RPBE gives Co diffusion along the Σ5 (210)[001] symmetric tilt grain boundary in bcc Nb (remark: the same calculation in r2SCAN missed its lab check) an energy of the segregated solute minus that at its most stable site in bulk Nb of -0.72 eV.